Computed values

In3Ga3N3PAs2 (P1, #1) by DFT-PBEsol → volume 18 Å³ per atom
LaAgSeSO8 (P3m1) by DFT-r2SCAN → volume 16 Å³ per atom
Ni6TiSi3Ge (Amm2) by DFT-PBEsol → volume 12 Å³ per atom
wurtzite beryllium selenide by DFT-PBEsol → volume 17 Å³ per atom
Sr2NiF6 (P-3m1, #164) by DFT-r2SCAN → volume 13 Å³ per atom
Mn3N (P-6m2, #187) by DFT-r2SCAN → volume 9 Å³ per atom
Rh2Al3 (P-3m1) by DFT-PBEsol → volume 15 Å³ per atom
Zr5Al (P-62m, #189) by PET-OMAD-S (machine-learned potential) → volume 21 Å³ per atom